Computed values

1. Dy2BiO2 (I4/mmm, No. 139), at 2.5 GPa: r²SCAN+SOC net magnetic moment μ 1.95 μB/atom
2. CsRbIrCl4Br2 (I-4m2, No. 119), +3.6% biaxial strain in the (001) plane: AM05 net magnetic moment μ 0.11 μB/atom
3. VMnIrAu (Pmmm, No. 47): DFT (LDA) (remark: doubtful) net magnetic moment μ 0.40 μB/atom
4. Cr4ZrSe8 (P-3m1), spins ferromagnetic: DFT-PBEsol net magnetic moment μ 0.83 μB/atom
5. CrNi3 (Pmmm, No. 47): DFT (r2SCAN) (remark: doubtful) net magnetic moment μ 0.89 μB/atom
6. caesium hexafluorouranate(V) (R-3, No. 148): DFT (r2SCAN) net magnetic moment μ 0.12 μB/atom
7. TaNi4 (R-3m, No. 166): DFT (LDA) net magnetic moment μ 0.28 μB/atom
8. TiMnO4 (P21/c, No. 14): hybrid DFT (HSE06) net magnetic moment μ 0.00 μB/atom
9. Ca2VO3 (Immm, No. 71): hybrid DFT (HSE06) net magnetic moment μ 0.00 μB/atom
10. Rb5RhSeO2 (P4/mmm, No. 123): hybrid DFT (HSE06) net magnetic moment μ 0.22 μB/atom
11. ScCr2Ge2 (I4/mmm, No. 139): SOGGA net magnetic moment μ 0.00 μB/atom
12. CsRb2MnO4 (I-4, No. 82), on the lattice of CsRb2ReO4: hybrid DFT (HSE06) net magnetic moment μ 0.25 μB/atom
13. Zr5Ti3Co2Ag6 (I4mm), at 10 GPa: DFT (r2SCAN) net magnetic moment μ 0.31 μB/atom
14. Co3AsO8 (R-3m, No. 166), at 20 GPa: DFT-PBEsol (remark: doubtful: a reported test of magnetic order or of stability may not show what is said of it) net magnetic moment μ 0.17 μB/atom
15. Rb2KRuF6 (Fm-3m): DFT (r2SCAN) net magnetic moment μ 0.10 μB/atom
16. Fe2Pd5Ni2Si (P4/mmm, No. 123): DFT (LDA) net magnetic moment μ 0.80 μB/atom
17. Mn3Al2B2 (Cmmm), spins ferromagnetic: DFT-PBEsol net magnetic moment μ 0.15 μB/atom
18. Mn2Co5Pt (P4mm, No. 99), +3% biaxial strain in the (110) plane, other dimensions held: DFT-PBEsol net magnetic moment μ 1.97 μB/atom
19. FePdCu2 (I-4m2, No. 119): TASK net magnetic moment μ 0.93 μB/atom
20. ErCu2As2 (P-3m1, No. 164), on the lattice of UCu2As2: DFT-PBEsol net magnetic moment μ 0.53 μB/atom
21. Mn7CuO8 (P4/mmm, No. 123), on the lattice of Mg7CuO8: hybrid DFT (HSE06) net magnetic moment μ 2.14 μB/atom
22. FeTeCl7 (P1, No. 1), at 2 GPa: DFT (r2SCAN) net magnetic moment μ 0.56 μB/atom
23. GeTiSe3 (R-3, No. 148): DFT (LDA) net magnetic moment μ 0.00 μB/atom
24. Zr3VSe8 (R-3m, No. 166): hybrid DFT (HSE06) net magnetic moment μ 0.13 μB/atom